Computed values

Q: What does DFT (PBEsol) give for the (001) surface plane of zirconium niobium antimonide ZrNbSb in I4/mmm (t$_{film}$ = 22.3 Å)?
A: The work function φ is 3.4 eV.

Task: estimate the r2SCAN+SOC result for the (100) surface plane of hafnium titanium niobium nitride Hf$_2$TiNbN$_4$ in I$\bar{4}$m2 (t$_{film}$ = 11.0 Å).
Answer: work function φ 2.5 eV